Crystal; Symmetry; System; Functional; Remark; Isotropic hyperfine parameter a for ²⁷Al [MHz]; ²⁷Al dipolar hyperfine coupling b (A∥ = a_iso + 2b) [MHz]
wurtzite AlN; P63mc; Mg on Al's site next to Sc on Al's site, charge 0, spin 1/2, about Cs symmetry, nucleus: Al with 4 N at 1.89 to 1.90 Å, 2.86 Å from the atom with the most spin; DD-PBE0 on HSE06 geometries; the isotropic part lacks core polarization; 8.18; 0.42
sapphire (Al2O3); -; La_Al–Si_Al pair, charge 0, spin 1/2, about C1 symmetry, nucleus: Al with 6 O at 1.71 to 2.05 Å, 3.91 Å from the atom with the most spin; DD-PBE0 on HSE06 geometries; "this charge is never the stable one; the isotropic part lacks core polarization"; 47.4; 2.68